crystal	symmetry	functional	result
orthorhombic Sr-Ir-Pt compound Sr6IrPt	Amm2	r2SCAN+rVV10	mean net atomic charge of Sr from Bader analysis 0.88 e; mean net atomic charge of Ir from Bader analysis -2.77 e; mean net atomic charge of Pt from Bader analysis -2.51 e
CsPbCrCl6	P312	r2SCAN+U+rVV10	mean net atomic charge of Cs from Bader analysis 0.90 e; mean net atomic charge of Pb from Bader analysis 1.34 e; mean net atomic charge of Cr from Bader analysis 1.68 e; mean net atomic charge of Cl from Bader analysis -0.65 e
orthorhombic ordered CaGa0.5Al0.5	Cmcm	r²SCAN	mean net atomic charge of Ca from Bader analysis 1.26 e; mean net atomic charge of Ga from Bader analysis -1.94 e; mean net atomic charge of Al from Bader analysis -0.58 e
orthorhombic La-Y-Al compound LaYAl2	Amm2	r²SCAN	mean net atomic charge of La from Bader analysis 1.20 e; mean net atomic charge of Y from Bader analysis 1.50 e; mean net atomic charge of Al from Bader analysis -1.35 e
tetragonal strontium rhodium bismuth antimonide (Sr2Rh4BiSb3)	P-4m2	r²SCAN	mean net atomic charge of Sr from Bader analysis 1.42 e; mean net atomic charge of Rh from Bader analysis -0.75 e; mean net atomic charge of Bi from Bader analysis 0.16 e; mean net atomic charge of Sb from Bader analysis 0.00 e
cubic La-Al compound La7Al	Fm-3m	r²SCAN	mean net atomic charge of La from Bader analysis 0.21 e; mean net atomic charge of Al from Bader analysis -1.47 e
tetragonal Nb-Pt-Al compound NbPt6Al	P4/mmm	r²SCAN	mean net atomic charge of Nb from Bader analysis 1.75 e; mean net atomic charge of Pt from Bader analysis -0.64 e; mean net atomic charge of Al from Bader analysis 2.08 e
orthorhombic La-Ru-Pd compound La4RuPd3	Pmm2	r²SCAN	mean net atomic charge of La from Bader analysis 1.30 e; mean net atomic charge of Ru from Bader analysis -1.34 e; mean net atomic charge of Pd from Bader analysis -1.29 e
Ag3PtCl2F6	C2/m	r²SCAN	mean net atomic charge of Ag from Bader analysis 0.84 e; mean net atomic charge of Pt from Bader analysis 2.03 e; mean net atomic charge of Cl from Bader analysis -0.46 e; mean net atomic charge of F from Bader analysis -0.61 e
orthorhombic Ca2LaGeS4Cl3	Cmc2_1	r²SCAN	mean net atomic charge of Ca from Bader analysis 1.58 e; mean net atomic charge of La from Bader analysis 2.05 e; mean net atomic charge of Ge from Bader analysis 1.45 e; mean net atomic charge of S from Bader analysis -1.07 e; mean net atomic charge of Cl from Bader analysis -0.79 e
Ag2PO4	P-1	r²SCAN	mean net atomic charge of Ag from Bader analysis 0.89 e; mean net atomic charge of P from Bader analysis 3.85 e; mean net atomic charge of O from Bader analysis -1.41 e
tetragonal lanthanum yttrium rhodium germanide (LaYRh4Ge4)	P4/mmm	r²SCAN	mean net atomic charge of La from Bader analysis 1.56 e; mean net atomic charge of Y from Bader analysis 1.78 e; mean net atomic charge of Rh from Bader analysis -0.67 e; mean net atomic charge of Ge from Bader analysis -0.16 e